HSE06 predicts that a defect pair of Y incorporated on the Al sublattice and C incorporated on the Al sublattice in alpha-aluminum(III) oxide (remark: C_Al–Y_Al(-3) can rearrange into a lower defect; C_Al–Y_Al(-3) is lower with its parts further apart; C_Al–Y_Al(-3) has rearranged away from the named sites) has a net magnetic moment of the defect with charge -3 of 0 μ_B.

r2SCAN gives hole self-trapping in Ca₂Al₂O₅ (C2A) [#69] an E_trap of 0.36 eV, an energy level above the valence band maximum of 1.29 eV, an energy cost of the lattice distortion of 0.93 eV and a hopping barrier of 0.12 eV.